DFT results

At the r2SCAN+rVV10 level, a fluorinated rutile GeO<sub>2</sub> (110) facet (initially 5.6 bridging and 5.6 terminal F/nm²) at a surface uptake of 3.7 HF/nm² (surface area of 1.07 nm² per cell) (remark: a rebuilt layer, which a real surface needn't reach; from a provisional projection; sensitive to the slab's thickness) shows a mean ICOHP per F-Ge bond, added F with 1 Ge neighbors of -8.13 eV and a mean F-Ge bond order (ICOBI) for added F bonded to 1 Ge of 0.73.